Computed values

α-AlF3(01-12) with a single AlF3 ad-unit, ligand transfer F* + TiCl4 → Cl* + TiFCl3, which hands Cl to the added Al atom (originally bonded to 5 F; already with 1 Cl in place of as many F), 1.92 nm² cell by r2SCAN+rVV10 -> Cl-Al distance of the newly formed bond in the product 2.38 Å